At the r2SCAN+rVV10 level, Sr/Ge co-substituted wurtzite GaN with cation-site fractions of 12.5% Sr and 12.5% Ge (stress-free, one quasi-random Ga36Sr6Ge6N48 cell, single domain) shows a clamped-ion piezoelectric constant e33 of -0.79 C/m², an internal-strain part of the piezoelectric stress constant e33 of 1.51 C/m² and a frozen-ion elastic constant C33 of 397 GPa. According to LAK on r2SCAN geometries, an O atom (bonded to 1 In, 1 Ga and 1 Zn; 2.82 Å from the defect) at an O vacancy holding one H (charge +1; as H on metal; the missing O was bonded to 3 In; nearest metals In at 2.1 Å, In at 2.1 Å, In at 2.2 Å, Zn at 2.9 Å and Ga at 3.4 Å) in amorphous InGaZnO4 (cooled at 3 K/ps) (remark: such values missed their lab check; a learned potential made the glass) has a nuclear quadrupole coupling constant C_Q of ¹⁷O of 4.92 MHz. According to CCSD(T)//PBE0-D3(BJ), the gas-phase reaction SnMe3(NSi2H6) → SnMe3 + NSi2H6 (NSi2H6: disilylamido) (remark: not checked against measurements) has a bond dissociation enthalpy (BDE) at 298 K of 377.3 kJ/mol. According to r2SCAN ΔSCF, an O atom (neighbours Ga at 1.89 Å (which has 4 O), In at 2.14 Å (5 O), In at 2.24 Å (5 O), In at 2.32 Å (5 O); 2.71 Å from the defect) at interstitial H (charge -1; as H on metal; nearest metals Ga at 1.7 Å, Zn at 2.0 Å, Zn at 2.4 Å, Zn at 2.8 Å and Zn at 3.2 Å) in amorphous indium gallium zinc oxide with an atomic ratio of In:Ga:Zn = 2:1:3 (remark: not checked against measurements; a learned potential made the glass; usually not the lowest form at this charge; without the cell's charged background, about 0.2 eV higher per unit of positive charge) has an E_B(O 1s) − ⟨E_B(O 1s, defect-free film)⟩ of -0.23 eV. According to ωB97X-D3(BJ), vapor-phase SiH2 insertion into a bond of Ti(CH3)Cl3 producing Ti(SiH2Cl)(CH3)Cl2 has a Ti–Cl distance in the product (broken bond) of 3.63 Å, a Mayer bond index for the cleaved Ti-Cl bond in the product of 0.06, a distance between the newly bonded Ti and Si atoms in the product of 2.49 Å, a Mayer bond order of the new Ti-Si bond in the product of 0.92, a distance between the newly bonded Si and Cl atoms in the product of 2.07 Å and a Mayer bond order of the new Si-Cl bond in the product of 1.09. At the DD-RSH-CAM level, a gallium dopant on a zinc site in wurtzite ZnO (P63mc, No. 186) (remark: a further charge may be stable; this method missed its lab check) shows a maximum stable charge state of 1 e and a lowest charge state that is stable of 0.00 e. At the transition-state theory on optB88-vdW//r2SCAN+rVV10 level, the reaction O-H* + Ru(tmm)(CO)3 → O-Ru(CO)3(tmm·H)* (Ru(tmm)(CO)3 = tricarbonyl(trimethylenemethane)ruthenium) at a full inhibitor layer of aniline (bound by aniline + OH* → C6H6N* + H2O; 4.2 per nm²), less one molecule per cell, on Cu2O(100) with 5.6×10¹⁴ cm⁻² bridging OH (copper native oxide model) (1.43 nm² cell, gas at 10 Pa) (remark: not checked against measurements; from a constrained structure, not a true saddle; the product can fall back, so it assumes a further step that takes 1 s; with estimated vibrations) shows a log10(r_net / s⁻¹) per site at 150 °C, competing reactions neglected of -18.5, a log10(r_net / s⁻¹) per site at 250 °C, competing reactions neglected of -17.6 and a log10(r_net / s⁻¹) per site at 350 °C, competing reactions neglected of -17.0. At the r2SCAN + T-matrix and Boltzmann transport level, a calcium dopant on a carbon site in 3C-SiC (F-43m, No. 216) (charge +3, 1 unpaired electron, Ca relaxed off the site, no free-carrier scattering, 1e20 defects/cm³) (remark: this method missed its lab check on dopants that give free carriers; the defect's scattering is probably a little low; leaves out scattering by the defect's spin or reorientation) shows a mean defect-induced phonon scattering rate at 2 THz of 0.91 ns⁻¹, a mean defect-induced phonon scattering rate at 3 THz of 29 ns⁻¹, a mean defect-induced phonon scattering rate at 4 THz of 110 ns⁻¹, a mean defect-induced phonon scattering rate at 6 THz of 150 ns⁻¹, a mean defect-induced phonon scattering rate at 8 THz of 200 ns⁻¹ and a mean defect-induced phonon scattering rate at 12 THz of 190 ns⁻¹.